Calculated properties

[LDA+SOC] CsVCl6 [C2/m] (remark: doubtful: it relaxed to a cell whose proportions differ from the given one's by over 8%): V/N = 26.4 A^3/atom
[DFT (r2SCAN)] K2RuF6 [P-3m1]: electronic DOS in a window of about ±0.2 eV centered on the Fermi energy = 0.583 states/eV per atom, DOS spin polarization near EF = -100 %, maximum spin magnetic moment on a single atom = 1.570 μB
[DFT (PBEsol)] rhombohedral BaNiCu2 [R3m]: electronic DOS in a window of about ±0.2 eV centered on the Fermi energy = 0.562 states/eV per atom, average band velocity magnitude at EF = 4.846 10⁵ m/s
[DFT (r2SCAN)] La2Ni4P3 [I-4m2]: V/N = 16.3 A^3/atom
[DFT-LDA] Ba2OsP2 [I4/mmm], at 4 GPa: electronic DOS in a window of about ±0.2 eV centered on the Fermi energy = 0.492 states/eV per atom, DOS spin polarization near EF = -27.48 %, maximum spin magnetic moment on a single atom = 0.321 μB
[PET-OMat-S (machine-learned potential)] cubic ZrRuCoAl [F-43m]: vL (polycrystal) = 6.127 km s⁻¹, transverse acoustic velocity vT in polycrystalline form = 3.335 km s⁻¹, θD from elastic constants = 451.7 K
[DFT (r2SCAN)] orthorhombic Pb3SnS4 [Cmmm]: calculated band gap = 0.15 eV
[PET-OMat-S (machine-learned potential)] cubic ordered Mg1.75Cd0.25Si [P-43m], applied [110]–[001] shear of +1.5%: energy relative to the unstrained structure = 0.623 meV atom⁻¹, shear stress τ = 0.612 GPa